Computed values

Compound	Space group	Case	Functional	Remark	Lowest principal component of the activation elastic dipole tensor, transition state minus the orientation average of the ground state (positive if the crystal expands) [eV]	Intermediate principal component of the activation elastic dipole, saddle point minus orientation-averaged ground state (positive if it expands the crystal) [eV]	max. principal value of the migration dipole tensor, transition state minus orientational average of the ground state (> 0 for expansion) [eV]
α-Al2O3	R-3c	V migration by the interstitial mechanism, path: the lowest for long-range travel along one line, charge +2	DFT (r2SCAN)	the supercell may bias an open shell's anisotropy; not checked against measurements	2.2	9.9	22.6
zinc-blende GaSb	F-43m	interstitial copper (Cu_i) diffusion, path: the lowest for long-range travel, charge +1	DFT (PBEsol)	a rival form or path lies close; not checked against measurements	-1.8	-1.4	-1.3
CaF2	Fm-3m	Cu migration by the interstitial mechanism, path: the lowest for long-range travel, charge +2	hybrid DFT (HSE06)	a rival form or path lies close; the supercell may bias an open shell's anisotropy; not checked against measurements	1.2	6.7	11.7
fcc Al	-	gold–vacancy pair moving on the aluminum sublattice, path: the lowest for long-range travel	DFT (r2SCAN)	a rival form or path lies close; the same calculation in PBEsol missed its lab check	0.6	1.2	5.5
cubic Sc2O3	Ia-3	interstitial argon (Ar_i) diffusion, path: the lowest for long-range travel, charge 0	DFT (r2SCAN)	not checked against measurements	-9.4	4.4	9.5
hafnon (HfSiO4)	-	interstitial beryllium (Be_i) diffusion, path: the lowest for long-range travel along one line, charge +2	DFT (r2SCAN)	not checked against measurements	-3.0	0.8	4.2
face-centered cubic Pt	-	rhenium–vacancy pair moving on the platinum sublattice, path: the lowest for long-range travel	DFT (PBEsol)	this method missed its lab check	-0.1	6.1	15.0
α-BeO	-	indium–vacancy pair moving on the beryllium sublattice, path: the lowest for long-range travel within one plane, charge -1	DFT (r2SCAN)	a rival form or path lies close; not checked against measurements	-2.7	2.3	12.7
quartz-type GeO2	-	interstitial copper (Cu_i) diffusion, path: the lowest for long-range travel along one line, charge +2	hybrid DFT (HSE06)	a rival form or path lies close; the supercell may bias an open shell's anisotropy; not checked against measurements	-0.3	1.1	1.7